At the vdW-DF3-opt2 level, the (100) facet of RbLiBr2 in #71 (10.7 Å thick film) (remark: doubtful: it includes the strain energy of another functional's geometry) shows a surface energy γ of 0.3 J/m2.
According to HSEsol, the (100) facet of Y2Ge3N4O3 in #113 (7.8 Å thick film) has an IP of 5.3 eV.